DFT results

We ran r²SCAN on Ba2LaTaO6 [C2/m] and found that its highest infrared-active longitudinal optical mode frequency is 660 cm-1.
We ran r²SCAN+U and HSE06 on Ge2MoO6 [C2/c] and found that its highest infrared-active longitudinal optical mode frequency is 1008 cm-1.
We ran r²SCAN+U and HSE06 on MnIn2HfO6 [R3] and found that its highest infrared-active longitudinal optical mode frequency is 672 cm-1.
We ran r²SCAN and r²SCAN+rVV10 on AuSbSe [C2/c] and found that its highest infrared-active longitudinal optical mode frequency is 201 cm-1.
We ran r²SCAN and r²SCAN+rVV10 on Ga4SnSb2Se [I-42m] and found that its highest infrared-active longitudinal optical mode frequency is 240 cm-1.
When LiGdCl4 [I41/a] is calculated with r²SCAN and HSE06, the highest infrared-active longitudinal optical mode frequency is 394 cm-1.
We ran r²SCAN+U and HSE06 on AuVS2 [P63/mmc] and found that its highest infrared-active longitudinal optical mode frequency is 457 cm-1.
When HfZrO4 [P21] is calculated with r²SCAN, the highest infrared-active longitudinal optical mode frequency is 790 cm-1.
We ran r²SCAN on CuMgRhF6 [P42nm] and found that its highest infrared-active longitudinal optical mode frequency is 521 cm-1.
We ran r²SCAN and r²SCAN+rVV10 on double perovskite Cs2NaHoCl6 and found that its highest infrared-active longitudinal optical mode frequency is 296 cm-1.
We ran r²SCAN and r²SCAN+rVV10 on 2H-molybdenum(IV) telluride [P63/mmc] and found that its highest infrared-active longitudinal optical mode frequency is 292 cm-1.
We ran r²SCAN on Zr2RuPtBi2 [I-42d] and found that its highest infrared-active longitudinal optical mode frequency is 230 cm-1.
When Y2O2(SeO4) [I41/acd] is calculated with r²SCAN, the highest infrared-active longitudinal optical mode frequency is 923 cm-1.
When In2Ga3P3S3 [Pmm2] is calculated with r²SCAN, the highest infrared-active longitudinal optical mode frequency is 395 cm-1.
We ran r²SCAN and r²SCAN+rVV10 on 2H-moly disulfide [P63/mmc] and found that its highest infrared-active longitudinal optical mode frequency is 471 cm-1.
When CaIn2O4 [Cmcm] is calculated with r²SCAN, the highest infrared-active longitudinal optical mode frequency is 642 cm-1.
We ran r²SCAN and r²SCAN+rVV10 on ScPSe2S2 [P-1] and found that its highest infrared-active longitudinal optical mode frequency is 555 cm-1.
We ran r²SCAN and HSE06 on YbAgO2 [R-3m] and found that its highest infrared-active longitudinal optical mode frequency is 635 cm-1.
When Nd2AlO3N [I4mm] is calculated with r²SCAN, the highest infrared-active longitudinal optical mode frequency is 751 cm-1.
We ran r²SCAN on MgZnGeO4 [P4122] and found that its highest infrared-active longitudinal optical mode frequency is 738 cm-1.
We ran r²SCAN and r²SCAN+rVV10 on Sn3Se2S2 [C2/m] and found that its highest infrared-active longitudinal optical mode frequency is 281 cm-1.
We ran r²SCAN on β-barium metaborate and found that its highest infrared-active longitudinal optical mode frequency is 1548 cm-1.
We ran r²SCAN on HoScS3 [Pnma] and found that its highest infrared-active longitudinal optical mode frequency is 404 cm-1.
When ytterbium diiodide (YbI2) [P-3m1] is calculated with r²SCAN and r²SCAN+rVV10, the highest infrared-active longitudinal optical mode frequency is 134 cm-1.